First-principles data

gas-phase dissociation Te(vinyl)Cl → TeCl + C2H3
functional: PBE0-D3(BJ)//ωB97X-D3(BJ)
remark: not checked against measurements
bond cleavage energy at 0 K: 2.60 eV

fluorine substituting for oxygen in amorphous InGaZnO<sub>4</sub>, on O site, pre-defect bond distances 1.91 Å to Zn and 2.16/2.16/2.29 Å to In
functional: r2SCAN
remark: a learned potential made the glass; not checked against measurements; one site in one model; includes a lasting rearrangement of the glass
(+1/-1) defect level below the bottom of the conduction band: -1.16 eV

gas-phase reaction Al(CH3CH(CH3)O)(N(CH3)2)2 → AlH(CH3CH(CH3)O)(N(CH3)2) + CH3NCH2
functional: rev-vdW-DF2//PBE0-D3(BJ)
remark: the same calculation in ωB97M-V missed its lab check on main-group barriers
activation enthalpy at 298 K (one step): 154.5 kJ/mol

amorphous In-Ga-O with In:Ga = 3:1, O atom (bonded to 3 In and 1 Ga; 1.78 Å from the defect) at an O vacancy (charge +2; the missing O was bonded to 2 In and 1 Ga; nearest metals In at 2.1 Å, Ga at 2.4 Å, In at 2.8 Å, In at 3.1 Å and In at 3.5 Å)
functional: r2SCAN
remark: such values missed their lab check; a learned potential made the glass; includes a lasting rearrangement of the glass
¹⁷O quadrupole coupling C_Q (eQV_zz/h): -2.40 MHz
asymmetry parameter η of the electric field gradient tensor: 0.47

the gas-phase dissociative electron attachment e⁻ + AcOMe → CH3OC(O)CH2⁻ + H, parent molecule: methyl acetate
functional: CCSD(T)//ωB97X-D3(BJ)
remark: not checked against measurements
thermodynamic threshold energy at 0 K: 2.55 eV

the gas-phase ion-pair formation e⁻ + TaCl4I → TaCl4⁺ + I⁻ + e⁻
functional: B2GP-PLYP-D3(BJ)//ωB97X-D3(BJ)
remark: not checked against measurements
thermodynamic threshold energy at 0 K: 6.51 eV

the reaction RuCl2(CO)3(g) + 2/3 SiH3CH3(g) → Ru(s) + 2/3 SiCl3CH3(g) + 3 CO(g) + H2(g)
functional: optB88-vdW//rev-vdW-DF2
remark: this method missed its lab check, putting depositions too far uphill
reaction energy (electronic): 0.49 eV
free energy of reaction, ΔG<sub>r</sub>, at 200 °C and a partial pressure of 1 bar for each gas: -1.54 eV
free energy of reaction, ΔG<sub>r</sub>, at 300 °C and a partial pressure of 1 bar for each gas: -1.91 eV
free energy of reaction, ΔG<sub>r</sub>, at 400 °C and a partial pressure of 1 bar for each gas: -2.29 eV

H interstitial at SiO<sub>2</sub>/4H-SiC interfaces on the two polar faces, 7.0 Å into the 4H-SiC from interface 2, the C face, (000-1), of 4H-SiC against SiO2, bonded to 1 C + 1 Si at charge +1, bonded to 4 Si at charge -1
functional: HSE06
remark: one site in one model; a metastable level; this method missed its lab check; includes rebonding
vertical (0 → +1) level relative to the valence band maximum of 4H-SiC: -0.20 eV
Franck-Condon shift in the final state of the 0 → +1 charge transition: 2.69 eV
total mass-weighted displacement, +1/0: 3.3 amu^½ Å

unpassivated silicon (100) in the p(2×2) tilted-dimer structure, C atom (in C6H15O3Si; bonded to H, O and C, and to Si of the surface) of reacted Si(OEt)4 (split into C6H15O3Si (on Si) and C2H5O (on Si)), adsorbed at an areal density of 0.85/nm²
functional: r2SCAN ΔSCF on r2SCAN+rVV10 geometries
remark: its lab check passed, but had no case like this; other products may be lower
E<sub>B</sub>(C 1s) (adsorbate-free surface E<sub>vac</sub> = 0, calibrated to one experimental line): 291.22 eV

gaseous Ti(NH2)2⁻, doublet, anion of: diamidotitanium
functional: ωB97X-D3(BJ)
ZPE correction: 1.263 eV
harmonic frequency of the softest vibrational mode: 110 1/cm
max. harmonic vib. freq.: 3646 1/cm

F at the Σ5 (310)[001] symmetric tilt grain boundary in fcc Ir, substituting for Ir, 4.28 solute atoms per nm²
functional: LAK + Landauer transport
remark: the same calculation in r2SCAN missed its lab check on pure metals' clean boundaries; the solute changed the boundary's structure; the functionals differ widely on the added resistance; may not be converged
additional specific resistance due to the solute: 0.094 fΩ m²
RA product: 0.914 fΩ m²
average reflection probability R: 64.8 %
area-normalized Landauer conductance: 0.7092 ×10¹⁵ S/m²

gas-phase dissociative ionization e⁻ + Ru(CO)3(py) → Ru(CO)2(py)⁺ + CO + 2 e⁻, py: pyridine
functional: r2SCAN-D4//ωB97X-D3(BJ)
remark: not checked against measurements
thermodynamic threshold energy at 0 K: 8.31 eV

reaction Co(iPr-dad)2* → Co(CH3CH(CH3)NCHCNCH(CH3)CH3)(iPr-dad)* + H* on Co/Si-terminated CoSi(100) precovered with 20.5 Co per nm², 1.56 nm² cell, iPr-dad: 1,4-diisopropyl-1,4-diazabutadiene
functional: RPBE//rev-vdW-DF2
remark: a structure isn't fully relaxed; may include the slab's own magnetism
E<sub>TS</sub> relative to the gas-phase reactant: 1.01 eV

step MoF<sub>6</sub>* + Si* → MoF<sub>5</sub>* + SiF* on Mo(110) with a preadsorbed Si coverage of 10.7 nm⁻², supercell area of 1.12 nm²
functional: optB88-vdW//rev-vdW-DF2
remark: the same calculation in rev-vdW-DF2 missed its lab check on clean surfaces' barriers; the surface itself rearranges; an adsorbed state may be short-lived; only an estimate, as no saddle converged; further bonds break past the saddle
ΔE‡ from the separately adsorbed reactants: 0.54 eV

fluorite PtAl2(110) with a flat, clean surface, primitive 2D unit cell of the surface
functional: r2SCAN
relaxation of the surface layer spacing d<sub>12</sub> (positive if it expands): -4.7 %

amorphous Ta<sub>2</sub>O<sub>5</sub> with 4.7 OH per 100 Å² of surface, reaction [C4H9O3P]H* + Ru(EtCp)2 → [C4H9O3P]Ru(EtCp)* + EtCpH (Ru(EtCp)2 = bis(ethylcyclopentadienyl)ruthenium) at a full inhibitor layer of butylphosphonic acid (bound by BuPO3H2 + OH* → PC4H10O3* + H2O; 4.7 per nm²), less one molecule per cell,, 1.27 nm² supercell, gas pressure 10 Pa
functional: transition-state theory on HSE06-D3(BJ)//r2SCAN+rVV10
remark: not checked against measurements; from a constrained structure, not a true saddle; one patch of a glass that a learned potential made; the reference layer relaxed to a lower form; the separated products may be too high; the slab has a lower form; with estimated vibrations
base-10 logarithm of the per-site net rate in s⁻¹ at 150 °C, assuming no competing reactions: -17.3
base-10 logarithm of the per-site net rate in s⁻¹ at 250 °C, assuming no competing reactions: -13.1
base-10 logarithm of the per-site net rate in s⁻¹ at 350 °C, assuming no competing reactions: -10.3